Ga2GeSe in P-4m2 | DFT-r2SCAN | net magnetic moment μ 0.00 Bohr magnetons per atom